We ran r2SCAN+rVV10 on the band of the Hf-O stretch of OH bonded to Hf (mixed with the motion of the slab's own bonds; the highest in wavenumber of 3 such; one mode per cell) at the reacting site before the step Hf-O-H* + ZnEt2 → Hf-O-ZnEt* + C2H6 (earlier: HfCl4 binds at O-H and loses Cl as HCl, then H2O replaces the grafted group's Cl with OH, releasing HCl (three times)) on (101) surface of α-cristobalite SiO<sub>2</sub> with 4.9 Q³ silanols/nm² (1.6 nm² supercell) (remark: less sure, as it couples to atoms that were held) and found that its band composition (share of the assigned motion) is 75 %.